[DFT (PBEsol)] ClF₅K₃Rh in Cm (remark: without LO-TO splitting): maximum zone-center phonon frequency (no LO-TO splitting) = 516 1/cm